1. NiSi [Pnma], interstitial He, under 1 bar of He, if no compound forms: PBEsol on rescaled r2SCAN geometries (remark: not checked against measurements) log₁₀ solubility of He (He/host atomic ratio) at 100 °C -57.5, log₁₀ solubility of He (He/host atomic ratio) at 400 °C -34.9, log₁₀ solubility of He (He/host atomic ratio) at 800 °C -24.5
2. cubic RuAl [Pm-3m, #221], He interstitial, p(He) = 1 bar, compound formation neglected: RPBE on rescaled r2SCAN geometries (remark: not checked against measurements) log₁₀ solubility of He (He/host atomic ratio) at 100 °C -70.1, log₁₀ solubility of He (He/host atomic ratio) at 400 °C -41.6, log₁₀ solubility of He (He/host atomic ratio) at 800 °C -28.3
3. cubic Al3Sc [Pm-3m, #221], He interstitial, p(He) = 1 bar, compound formation neglected: r²SCAN (remark: not checked against measurements) log₁₀ solubility of He (He/host atomic ratio) at 100 °C -48.6, log₁₀ solubility of He (He/host atomic ratio) at 400 °C -30.0, log₁₀ solubility of He (He/host atomic ratio) at 800 °C -21.4
4. cubic Rh [Fm-3m, #225], He–vacancy complex, 1 bar He, equilibrium vacancies, compound phases excluded: r2SCAN+rVV10 on rescaled r2SCAN geometries (remark: not checked against measurements) log₁₀ solubility of He (He/host atomic ratio) at 100 °C -53.8, log₁₀ solubility of He (He/host atomic ratio) at 400 °C -32.5, log₁₀ solubility of He (He/host atomic ratio) at 800 °C -22.6
5. cubic Mo [Im-3m, #229], He–vacancy complex, 1 bar He, equilibrium vacancies, compound phases excluded: PBEsol on rescaled r2SCAN geometries (remark: not checked against measurements) log₁₀ solubility of He (He/host atomic ratio) at 100 °C -68.4, log₁₀ solubility of He (He/host atomic ratio) at 400 °C -40.6, log₁₀ solubility of He (He/host atomic ratio) at 800 °C -27.7
6. cubic Cu [Fm-3m, #225], He interstitial, p(He) = 1 bar, compound formation neglected: r²SCAN (remark: not checked against measurements) log₁₀ solubility of He (He/host atomic ratio) at 100 °C -62.5, log₁₀ solubility of He (He/host atomic ratio) at 400 °C -37.1, log₁₀ solubility of He (He/host atomic ratio) at 800 °C -25.4